Simulation summary

Formula & System & Method & Remark & log10 of the equilibrium fractional coverage of the molecular (non-dissociated) precursor state at 250 °C, ignoring its reactions \\
\hline
amorphous Al2O3 with 7.2 OH per nm² & diethylzinc adsorbed on a full inhibitor layer of (dimethylamino)trimethylsilane (bound by SiMe3(NMe2) + H* → SiC3H9* + C2H7N; 2.7 per nm²), less one molecule per cell,, 1.11 nm² cell, gas at 10 Pa & transition-state theory on ωB97M-V//r²SCAN+rVV10 & not checked against measurements; one patch of a glass that a learned potential made; the slab has a lower form; with estimated vibrations & -2.1 \\